- monoclinic Bi$_4$SeTe$_5$ (Cm, No. 8): r²SCAN (remark: doubtful: it includes the strain energy of another functional's geometry) E$_f$ -0.2 eV atom⁻¹
- rhombohedral Sc$_4$In$_3$N$_7$ (R$\bar{3}$m, No. 166), R$\bar{3}$m chemical order, 43% hetero-pairs: vdW-DF E$_f$ -1.1 eV atom⁻¹
- rhombohedral Ge$_2$HfN$_4$ (R3m, No. 160): PET-OMAD-S (machine-learned potential) E$_f$ -0.5 eV atom⁻¹
- cubic CaCo$_3$Pt$_4$O$_{12}$ (Im$\bar{3}$, No. 204): PBE+U E$_f$ -1.3 eV atom⁻¹
- TiNb2TaSi4 (Pmm2): PBEsol (remark: doubtful: it includes the strain energy of another functional's geometry) E$_f$ -0.4 eV atom⁻¹
- tetragonal Fe$_{13}$Pt$_3$ (P4/mmm, No. 123): PET-OMat-S (machine-learned potential) E$_f$ -0.1 eV atom⁻¹
- InGaSe3 (R3c): PBE+D3 (remark: doubtful: it includes the strain energy of another functional's geometry) E$_f$ -0.5 eV atom⁻¹
- orthorhombic ZrWTi$_2$Si$_4$ (Pmm2, No. 25): r2SCAN+rVV10 (remark: doubtful: it includes the strain energy of another functional's geometry) E$_f$ -0.4 eV atom⁻¹
- tetragonal PdZrP$_2$ (P4/nmm, No. 129): PBE E$_f$ -0.8 eV atom⁻¹
- WC-type molybdenum mononitride (P$\bar{6}$m2, No. 187): r2SCAN+D3(BJ) E$_f$ -0.5 eV atom⁻¹ [measured: MoN (phase not stated): formation enthalpy = -0.363 eV/atom]
- trigonal HgZn$_3$S$_2$Te$_2$ (P3m1, No. 156): PBEsol E$_f$ -0.4 eV atom⁻¹
- rhombohedral In$_4$GaP$_2$As$_3$ (R3m, No. 160): PBE (remark: doubtful: it includes the strain energy of another functional's geometry) E$_f$ -0.2 eV atom⁻¹
- TaSbSe5 (Cmcm): SevenNet-l3i5 (machine-learned potential) E$_f$ 0.0 eV atom⁻¹
- rhombohedral K$_2$Al$_3$Ga$_3$ (R3m, No. 160): PBE+D3 (remark: doubtful: it includes the strain energy of another functional's geometry) E$_f$ 0.3 eV atom⁻¹
- Nb4AsP3 (Cm): PET-MAD-S 1.6 (machine-learned potential) E$_f$ -1.0 eV atom⁻¹
- tetragonal Nb$_4$VN$_5$ (I4/m, No. 87): LDA (remark: doubtful: it includes the strain energy of another functional's geometry) E$_f$ -1.6 eV atom⁻¹
- monoclinic CaMg$_2$Fe$_2$O$_5$ (Cm, No. 8): PBE+U E$_f$ -2.5 eV atom⁻¹
- trigonal In$_3$Al$_5$Sb$_8$ (P3m1, No. 156): r²SCAN E$_f$ -0.2 eV atom⁻¹
- Pb2ZrNbO6 (R3m): PBEsol E$_f$ -2.3 eV atom⁻¹
- RuCoPtSi6 (Imm2): LAK (remark: doubtful: it includes the strain energy of another functional's geometry) E$_f$ -0.2 eV atom⁻¹
- In3Al2As3P2 (R3m): r²SCAN E$_f$ -0.5 eV atom⁻¹
- Fe2Co2PdNi (P4/mmm): PBE E$_f$ 0.0 eV atom⁻¹
- TaSi4C5 (R3m): LDA (remark: doubtful: it includes the strain energy of another functional's geometry) E$_f$ -0.1 eV atom⁻¹
- double perovskite Ba$_2$LuSbO$_6$: PBE E$_f$ -2.6 eV atom⁻¹